{"formula": "tetragonal Ag5Sc2", "sg": "I4/mmm", "xc": "MACE-MPA-0 (machine-learned potential)", "c44 [GPa]": 44.39, "Poisson's ratio (Voigt–Reuss–Hill average)": 0.352}
{"formula": "rhombohedral Mg3HgS3Te", "sg": "R3m", "xc": "PET-MAD-S 1.6 (machine-learned potential)", "c44 [GPa]": 16.77, "Poisson's ratio (Voigt–Reuss–Hill average)": 0.340, "longitudinal wave velocity of the polycrystalline aggregate [km/s]": 4.346, "shear sound speed (polycrystalline) [km/s]": 2.141, "Debye temperature from elastic wave velocities [K]": 242.4}
{"formula": "hexagonal PdRhAs", "sg": "P-62m", "xc": "PET-OMAD-S (machine-learned potential)", "c44 [GPa]": 62.33, "Poisson's ratio (Voigt–Reuss–Hill average)": 0.379, "longitudinal wave velocity of the polycrystalline aggregate [km/s]": 4.825, "shear sound speed (polycrystalline) [km/s]": 2.128, "Debye temperature from elastic wave velocities [K]": 292.4}
{"formula": "rhombohedral ordered Mg0.5Cd0.5Se", "sg": "R3m", "xc": "PET-OMat-S+D3(BJ) (machine-learned potential)", "c44 [GPa]": 13.02, "Poisson's ratio (Voigt–Reuss–Hill average)": 0.366, "longitudinal wave velocity of the polycrystalline aggregate [km/s]": 3.926, "shear sound speed (polycrystalline) [km/s]": 1.806, "Debye temperature from elastic wave velocities [K]": 201.2}
{"formula": "Y3Mn2In3", "sg": "P-62m", "xc": "SevenNet-l3i5 (machine-learned potential)", "remark": "doubtful: it relaxed to a cell whose proportions differ from the given one's by over 8%", "c44 [GPa]": 30.58, "Poisson's ratio (Voigt–Reuss–Hill average)": 0.347, "longitudinal wave velocity of the polycrystalline aggregate [km/s]": 3.573, "shear sound speed (polycrystalline) [km/s]": 1.729, "Debye temperature from elastic wave velocities [K]": 200.3}
{"formula": "tetragonal YBaSb", "sg": "I4/mmm", "xc": "PET-MAD-S 1.6 (machine-learned potential)", "c44 [GPa]": 18.31, "Poisson's ratio (Voigt–Reuss–Hill average)": 0.267, "longitudinal wave velocity of the polycrystalline aggregate [km/s]": 3.526, "shear sound speed (polycrystalline) [km/s]": 1.988, "Debye temperature from elastic wave velocities [K]": 199.4}
{"formula": "rhodium", "measured": "C44 = 184 GPa (fcc, 300 K), Poisson's ratio = 0.27, longitudinal speed of sound = 6190 m/s (fcc, 293 K), transverse speed of sound = 3.47 km/s, Debye temperature = 480 K (fcc)", "xc": "GGA-PBEsol", "c44 [GPa]": 213.3, "Poisson's ratio (Voigt–Reuss–Hill average)": 0.253, "longitudinal wave velocity of the polycrystalline aggregate [km/s]": 6.475, "shear sound speed (polycrystalline) [km/s]": 3.722, "Debye temperature from elastic wave velocities [K]": 516.9}
{"formula": "cubic CuNiMg2", "sg": "Fm-3m", "xc": "r2SCAN meta-GGA", "c44 [GPa]": 72.38, "Poisson's ratio (Voigt–Reuss–Hill average)": 0.299}
{"formula": "tetragonal Co8WNb", "sg": "P4/m", "xc": "MACE-MPA-0 (machine-learned potential)", "c44 [GPa]": 141.9, "Poisson's ratio (Voigt–Reuss–Hill average)": 0.292, "longitudinal wave velocity of the polycrystalline aggregate [km/s]": 5.925, "shear sound speed (polycrystalline) [km/s]": 3.213, "Debye temperature from elastic wave velocities [K]": 468.3}
{"formula": "rhombohedral Bi2SSe2", "sg": "R3m", "xc": "SevenNet-l3i5+D3(BJ) (machine-learned potential)", "c44 [GPa]": 18.24, "Poisson's ratio (Voigt–Reuss–Hill average)": 0.297}
{"formula": "rhombohedral Pd2Lu2Li2SiGe", "sg": "R3m", "xc": "PET-OMat-S (machine-learned potential)", "c44 [GPa]": 36.52, "Poisson's ratio (Voigt–Reuss–Hill average)": 0.310, "longitudinal wave velocity of the polycrystalline aggregate [km/s]": 4.225, "shear sound speed (polycrystalline) [km/s]": 2.218, "Debye temperature from elastic wave velocities [K]": 290.8}
{"formula": "tetragonal AgNb4", "sg": "I4/m", "case": "on the lattice of Mo4Ag", "xc": "SevenNet-l3i5 (machine-learned potential)", "c44 [GPa]": 53.36, "Poisson's ratio (Voigt–Reuss–Hill average)": 0.407, "longitudinal wave velocity of the polycrystalline aggregate [km/s]": 5.224, "shear sound speed (polycrystalline) [km/s]": 2.073, "Debye temperature from elastic wave velocities [K]": 275.7}
{"formula": "trigonal W6Ta2Ti", "sg": "P-31m", "xc": "SevenNet-0 (machine-learned potential)", "c44 [GPa]": 38.50, "Poisson's ratio (Voigt–Reuss–Hill average)": 0.417, "longitudinal wave velocity of the polycrystalline aggregate [km/s]": 4.471, "shear sound speed (polycrystalline) [km/s]": 1.689, "Debye temperature from elastic wave velocities [K]": 223.5}
{"formula": "cubic InCdLi2", "sg": "Fm-3m", "xc": "DFT-LDA", "c44 [GPa]": 53.22, "Poisson's ratio (Voigt–Reuss–Hill average)": 0.239}
{"formula": "tetragonal Ga6NiEu", "sg": "P4/mmm", "xc": "MACE-MPA-0 (machine-learned potential)", "c44 [GPa]": 34.79, "Poisson's ratio (Voigt–Reuss–Hill average)": 0.269, "longitudinal wave velocity of the polycrystalline aggregate [km/s]": 3.958, "shear sound speed (polycrystalline) [km/s]": 2.226, "Debye temperature from elastic wave velocities [K]": 278.0}
{"formula": "tetragonal AuSrP", "sg": "I-4m2", "xc": "HISS", "c44 [GPa]": 28.05, "Poisson's ratio (Voigt–Reuss–Hill average)": 0.290, "longitudinal wave velocity of the polycrystalline aggregate [km/s]": 3.990, "shear sound speed (polycrystalline) [km/s]": 2.171, "Debye temperature from elastic wave velocities [K]": 252.8}
{"formula": "rhombohedral W3MoPb6O18", "sg": "R3", "xc": "MACE-MPA-0 (machine-learned potential)", "c44 [GPa]": 4.66, "Poisson's ratio (Voigt–Reuss–Hill average)": 0.426, "longitudinal wave velocity of the polycrystalline aggregate [km/s]": 2.570, "shear sound speed (polycrystalline) [km/s]": 0.921, "Debye temperature from elastic wave velocities [K]": 119.7}
{"formula": "Ag8Ge", "sg": "I4/mmm", "xc": "PET-OMAD-S (machine-learned potential)", "c44 [GPa]": 42.63, "Poisson's ratio (Voigt–Reuss–Hill average)": 0.368, "longitudinal wave velocity of the polycrystalline aggregate [km/s]": 3.774, "shear sound speed (polycrystalline) [km/s]": 1.727, "Debye temperature from elastic wave velocities [K]": 226.7}
{"formula": "RbSnBi", "sg": "P63mc", "xc": "GGA-PBEsol", "c44 [GPa]": 12.84, "Poisson's ratio (Voigt–Reuss–Hill average)": 0.267, "longitudinal wave velocity of the polycrystalline aggregate [km/s]": 2.527, "shear sound speed (polycrystalline) [km/s]": 1.424, "Debye temperature from elastic wave velocities [K]": 138.1}
{"formula": "tetragonal NiWSrAs2", "sg": "I-4m2", "xc": "MACE-MPA-0 (machine-learned potential)", "c44 [GPa]": 17.58, "Poisson's ratio (Voigt–Reuss–Hill average)": 0.353, "longitudinal wave velocity of the polycrystalline aggregate [km/s]": 3.676, "shear sound speed (polycrystalline) [km/s]": 1.752, "Debye temperature from elastic wave velocities [K]": 214.9}
{"formula": "hexagonal ordered W0.5Mo0.5Co3", "sg": "P-6m2", "xc": "MACE-MPA-0 (machine-learned potential)", "c44 [GPa]": 109.0, "Poisson's ratio (Voigt–Reuss–Hill average)": 0.279, "longitudinal wave velocity of the polycrystalline aggregate [km/s]": 6.230, "shear sound speed (polycrystalline) [km/s]": 3.451, "Debye temperature from elastic wave velocities [K]": 506.0}
{"formula": "rhombohedral Pt2PdCo5", "sg": "R3m", "xc": "SevenNet-l3i5 (machine-learned potential)", "c44 [GPa]": 40.13, "Poisson's ratio (Voigt–Reuss–Hill average)": 0.346, "longitudinal wave velocity of the polycrystalline aggregate [km/s]": 4.355, "shear sound speed (polycrystalline) [km/s]": 2.113, "Debye temperature from elastic wave velocities [K]": 299.8}
{"formula": "rhombohedral InYTeSe", "sg": "R3m", "xc": "SevenNet-0 (machine-learned potential)", "c44 [GPa]": 14.72, "Poisson's ratio (Voigt–Reuss–Hill average)": 0.302, "longitudinal wave velocity of the polycrystalline aggregate [km/s]": 3.141, "shear sound speed (polycrystalline) [km/s]": 1.672, "Debye temperature from elastic wave velocities [K]": 176.0}
{"formula": "rhombohedral Al3La4", "sg": "R-3", "xc": "PET-OMAD-S (machine-learned potential)", "c44 [GPa]": 7.55, "Poisson's ratio (Voigt–Reuss–Hill average)": 0.358, "longitudinal wave velocity of the polycrystalline aggregate [km/s]": 3.500, "shear sound speed (polycrystalline) [km/s]": 1.645, "Debye temperature from elastic wave velocities [K]": 184.5}
{"formula": "tetragonal Ni2Pt2Co3Mn3", "sg": "P4mm", "xc": "MACE-MPA-0 (machine-learned potential)", "c44 [GPa]": 129.1, "Poisson's ratio (Voigt–Reuss–Hill average)": 0.351, "longitudinal wave velocity of the polycrystalline aggregate [km/s]": 4.687, "shear sound speed (polycrystalline) [km/s]": 2.245, "Debye temperature from elastic wave velocities [K]": 323.5}
{"formula": "rhombohedral Ga4ZnAs4S", "sg": "R3m", "xc": "PET-OMAD-S (machine-learned potential)", "c44 [GPa]": 31.71, "Poisson's ratio (Voigt–Reuss–Hill average)": 0.263, "longitudinal wave velocity of the polycrystalline aggregate [km/s]": 4.728, "shear sound speed (polycrystalline) [km/s]": 2.681, "Debye temperature from elastic wave velocities [K]": 316.3}
{"formula": "BaMgCu2P2", "sg": "P-3m1", "xc": "SevenNet-0 (machine-learned potential)", "c44 [GPa]": 23.39, "Poisson's ratio (Voigt–Reuss–Hill average)": 0.369, "longitudinal wave velocity of the polycrystalline aggregate [km/s]": 4.682, "shear sound speed (polycrystalline) [km/s]": 2.134, "Debye temperature from elastic wave velocities [K]": 268.0}
{"formula": "rhombohedral Ta2TiW2C5", "sg": "R3m", "xc": "SevenNet-l3i5 (machine-learned potential)", "c44 [GPa]": 147.3, "Poisson's ratio (Voigt–Reuss–Hill average)": 0.330, "longitudinal wave velocity of the polycrystalline aggregate [km/s]": 5.927, "shear sound speed (polycrystalline) [km/s]": 2.983, "Debye temperature from elastic wave velocities [K]": 450.8}
{"formula": "rhombohedral Al5SeP4", "sg": "R-3m", "xc": "PET-MAD-S 1.6 (machine-learned potential)", "c44 [GPa]": 51.70, "Poisson's ratio (Voigt–Reuss–Hill average)": 0.256, "longitudinal wave velocity of the polycrystalline aggregate [km/s]": 7.287, "shear sound speed (polycrystalline) [km/s]": 4.176, "Debye temperature from elastic wave velocities [K]": 539.7}
{"formula": "trigonal InGaCu2O4", "sg": "P-3m1", "xc": "SevenNet-l3i5 (machine-learned potential)", "c44 [GPa]": 26.79, "Poisson's ratio (Voigt–Reuss–Hill average)": 0.360, "longitudinal wave velocity of the polycrystalline aggregate [km/s]": 5.689, "shear sound speed (polycrystalline) [km/s]": 2.662, "Debye temperature from elastic wave velocities [K]": 382.0}
{"formula": "trigonal PbInScI6", "sg": "P312", "xc": "SevenNet-l3i5 (machine-learned potential)", "c44 [GPa]": 4.04, "Poisson's ratio (Voigt–Reuss–Hill average)": 0.304, "longitudinal wave velocity of the polycrystalline aggregate [km/s]": 1.730, "shear sound speed (polycrystalline) [km/s]": 0.918, "Debye temperature from elastic wave velocities [K]": 84.61}
{"formula": "HfSc2Zn3", "sg": "P4/mmm", "xc": "PET-OMat-S (machine-learned potential)", "c44 [GPa]": 67.20, "Poisson's ratio (Voigt–Reuss–Hill average)": 0.289, "longitudinal wave velocity of the polycrystalline aggregate [km/s]": 4.525, "shear sound speed (polycrystalline) [km/s]": 2.465, "Debye temperature from elastic wave velocities [K]": 309.3}